Computed values

SevenNet-l3i5 (machine-learned potential) run on hafnium zirconium niobium nitride Hf2Zr3NbN6 (space group P-62m, no. 189) finished: lowest optical phonon at the zone centre (negative if imaginary) = 131.3 cm⁻¹
r²SCAN run on LaGe2TaO8 (space group I-4, no. 82) finished: lowest optical phonon at the zone centre (negative if imaginary) = 75.59 cm⁻¹, mean lattice thermal conductivity at 300 K = 2.782 W/(m K), lattice thermal conductivity across the c axis at 300 K = 3.259 W/(m K), mean lattice thermal conductivity at 300 K with a single isotope of each element = 2.787 W/(m K)
PBEsol run on Zr2HfC2N (space group P-3m1) finished: lowest optical phonon at the zone centre (negative if imaginary) = 142.8 cm⁻¹, resistivity from phonons at 300 K (in the basal plane) = 9.945 μΩ cm, resistivity from phonons at 300 K (along c) = 14.29 μΩ cm, electron-phonon coupling constant λ = 0.300, electrons' mean free path at 300 K = 14.44 nm
r²SCAN+rVV10 run on Zr3S2Se3Te (space group P3m1, no. 156) finished: lowest optical phonon at the zone centre (negative if imaginary) = 20.84 cm⁻¹
PBEsol run on CdNa2Cl2Br2 (space group I4/mmm, no. 139) finished: lowest optical phonon at the zone centre (negative if imaginary) = -78.09 cm⁻¹, mean electronic relative permittivity = 3.189, long-wavelength refractive index (mean over directions) = 1.786, birefringence (extraordinary less ordinary index) = 0.011
r²SCAN run on Ga4N2PAs (space group I-42m, no. 121) finished: lowest optical phonon at the zone centre (negative if imaginary) = 119.2 cm⁻¹
r²SCAN run on scandium bismuth sulfide ScBiS3 (space group R3c, no. 161) finished: lowest optical phonon at the zone centre (negative if imaginary) = 49.85 cm⁻¹, mean electronic relative permittivity = 9.256, long-wavelength refractive index (mean over directions) = 3.042
PET-OMat-S (machine-learned potential) run on Pt3Zn2Al intermetallic (space group Cmmm, no. 65) finished: lowest optical phonon at the zone centre (negative if imaginary) = -35.56 cm⁻¹
GFN1-xTB (tight binding) run on copper zinc bromide Cu2ZnBr4 (space group I-42m, no. 121) finished: lowest optical phonon at the zone centre (negative if imaginary) = 53.60 cm⁻¹
MACE-MPA-0 (machine-learned potential) run on ordered Si0.5Ge0.125Sn0.375 (space group Pmm2, no. 25), biaxially strained by +1.6% in the (010) plane, cell otherwise fixed finished: lowest optical phonon at the zone centre (negative if imaginary) = 64.08 cm⁻¹
PBEsol+U+D3(BJ)-ATM run on lithium mercury bromide Li2HgBr4 (space group P-42m, no. 111) finished: lowest optical phonon at the zone centre (negative if imaginary) = 33.80 cm⁻¹, mean electronic relative permittivity = 3.949, long-wavelength refractive index (mean over directions) = 1.987, birefringence (extraordinary less ordinary index) = -0.019
PET-OMAD-S (machine-learned potential) run on vanadium silicide V5Si (space group Cmmm, no. 65), under an applied pressure of 3 GPa finished: lowest optical phonon at the zone centre (negative if imaginary) = 163.4 cm⁻¹